Simulation summary

Within r2SCAN ΔSCF, substitutional germanium on the lanthanum site in hexagonal lanthana (P-3m1) (charge +1, atom: O with 5 La at 2.39 to 2.85 Å, 3.6 Å from the defect) (remark: such values missed their lab check) is found to have an O 1s core-level shift relative to the same site in the perfect crystal of -0.19 eV, an O 1s core-level shift with respect to the site-averaged pristine bulk value of -0.45 eV, an initial-state O 1s binding-energy shift with respect to the corresponding site in the pristine crystal of -0.27 eV and a final-state contribution to the O 1s core-level shift relative to the same site in the perfect crystal of 0.08 eV.
An O atom (neighbours Ga at 1.92 Å (which has 5 O), Zn at 1.94 Å (4 O), Zn at 2.08 Å (5 O), In at 2.36 Å (6 O)) in amorphous InGaZnO4 (cooled at 270 K/ps) (defect-free, quenched sample 7) was studied in LAK ΔSCF on r2SCAN geometries (remark: not checked against measurements; a learned potential made the glass), where its O 1s XPS binding energy shift vs. the mean over O atoms in the defect-free film equals -0.28 eV.
Within HSE06 ΔSCF on r2SCAN geometries, an O atom (neighbours Zn at 1.96 Å (which has 4 O), Zn at 1.98 Å (4 O), In at 2.06 Å (5 O), Zn at 2.34 Å (5 O)) in amorphous In-Zn oxide (In:Zn = 1:3) (defect-free, quenched sample 4) (remark: not checked against measurements; a learned potential made the glass) is found to have an O 1s XPS binding energy shift vs. the mean over O atoms in the defect-free film of -0.02 eV.
Within HSE06 ΔSCF on r2SCAN geometries, a titanium–oxygen divacancy in rutile (titania) (charge -2, atom: O with 2 Ti at 1.82 Å, 2.0 Å from the defect) (remark: such values missed their lab check) is found to have an O 1s XPS chemical shift relative to the defect-free host of -0.30 eV.
Within r2SCAN ΔSCF on r2SCAN+rVV10 geometries, an O atom (in O2Ru; bonded to Ru) of reacted RuO4 (split into O2Ru (on Ru) and 2 × O (on Ru)) on bare Ru(0001) (coverage 0.99 per nm²) (remark: not checked against measurements; other products may be lower) is found to have an O 1s BE shift (after adding the work function of the surface without adsorbates, reference: O attached to Ru in RuO4 vapor) of -5.00 eV, an O 1s initial-state shift vs. Ru-bound O in RuO4(g), adsorbate-free surface work function added of -1.44 eV and a core-hole screening part of the O 1s CLS relative to O bonded to Ru in an isolated RuO4 molecule, with the pre-adsorption surface work function added to the binding energy of -3.56 eV.
An O atom (neighbours Ga at 1.86 Å (which has 5 O), In at 2.08 Å (5 O), In at 2.13 Å (6 O), In at 2.48 Å (6 O); 2.78 Å from the defect) at an O vacancy holding two H (charge 0; as two H on metals; the missing O was bonded to 1 In and 2 Ga; nearest metals Ga at 1.8 Å, In at 2.1 Å, Ga at 2.9 Å, Ga at 3.0 Å and Ga at 3.3 Å) in non-crystalline In-Ga oxide of metal composition In:Ga = 1:1 was studied in HSE06 ΔSCF on r2SCAN geometries (remark: not checked against measurements; a learned potential made the glass; includes a lasting rearrangement of the glass), where its O 1s XPS binding energy shift vs. the mean over O atoms in the defect-free film equals -0.36 eV.
An O atom (neighbours Ga at 1.87 Å (which has 4 O), Zn at 1.92 Å (4 O), In at 2.10 Å (5 O), Zn at 2.31 Å (4 O)) in amorphous oxide with a metal composition of In:Ga:Zn = 3:1:1 (defect-free, melt-quenched sample 3) was studied in r2SCAN ΔSCF (remark: not checked against measurements; a learned potential made the glass), where its O 1s XPS binding energy shift vs. the mean over O atoms in the defect-free film equals 0.66 eV.
An O atom (in CHCl2HfO2; bonded to C and Hf; one of 2 alike) of the adsorbed product of the step O-HfCl3* + HCOOH → O-HfCl2(O2CH)* + HCl (earlier: HfCl4 binds at O-H and loses Cl as HCl) on α-cristobalite SiO2(101) surface with 4.9 single silanol groups per nm² (areal coverage of 0.61 per square nanometer) was studied in r2SCAN ΔSCF on r2SCAN+rVV10 geometries (remark: not checked against measurements; the product may have lower forms), where its O 1s BE shift (reference: O attached to C in HCOOH vapor) equals -0.35 eV, its initial-state part of BE(O 1s) − BE(1s of C-bonded O in HCOOH gas) equals 1.06 eV and its electronic relaxation part of the oxygen 1s XPS shift, referenced to O attached to C in HCOOH vapour equals -1.41 eV.